When cinnabar cadmium telluride(10-10) (P3_121) (slab thickness = 13.1 Å) is calculated with HSE06@PBE, the calculated band gap is 1.2 eV. Measurements on bulk CdTe (phase not stated) find a band gap of 1.5 eV (bulk crystal). We ran GW (G₀W₀@PBEsol) on Mg2TiSiO6 (R3) and found that its calculated band gap is 5.7 eV. We ran LDA on orthorhombic Hf2ZrTi2N5(010) (Imm2) (slab thickness = 8.8 Å) and found that its calculated band gap is 0.0 eV. We ran PBE0@PBE on rhombohedral RbLaCl4 (R-3m) (remark: doubtful) and found that its calculated band gap is 8.4 eV. When rhombohedral CdZnTe2 (R3m) is calculated with HSE03, the calculated band gap is 1.5 eV. When monoclinic BaPSe3 (P2_1/c) is calculated with PBEsol, the calculated band gap is 2.0 eV. When vacancy-ordered double perovskite cesium hexabromostannate (Fm-3m) is calculated with r2SCAN, the calculated band gap is 1.8 eV. When NbHfSe2Te2 (P2/m) is calculated with LDA, the calculated band gap is 0.0 eV. When monoclinic SeS5 (C2) is calculated with HSE06@PBE, the calculated band gap is 2.4 eV. We ran HSE06@PBE on wurtzite MgS (P63mc) and found that its calculated band gap is 4.5 eV. When cubic Hg4Se3S (P-43m) is calculated with LDA, the calculated band gap is 0.0 eV. When a sheet of Hf3ZrS4Se4 (P3m1) (2 layers) is calculated with PBE0@PBE, the calculated band gap is 2.1 eV. When trigonal Cd2SeTe(11-20) (P3m1) (slab thickness = 8.9 Å) is calculated with HSE06@PBE, the calculated band gap is 2.2 eV. We ran HSE06@PBE on the (100) surface of Al3NAs2 (I-4m2) (9.4 Å film) and found that its calculated band gap is 1.2 eV. When orthorhombic CoCuGe2(100) (Pmn2_1) (slab thickness = 8.7 Å) is calculated with r2SCAN, the calculated band gap is 0.0 eV. We ran HSE06@PBE on cubic gallium nitride(110) (slab thickness = 9.6 Å) (remark: doubtful: the step to a band edge, which was taken from another method's bands, may not hold here) and found that its calculated band gap is 2.6 eV. As measured, bulk GaN (zincblende, F-43m) has a band gap of 3.3 eV (0 K, direct).